Task: estimate the DFT (LDA) result for K2BaSrI6 (C2/m) (remark: doubtful: it includes the strain energy of another functional's geometry).
Answer: ΔE_mix vs. Cmcm KSrI3 and Cmcm KBaI3 0.020 meV per atom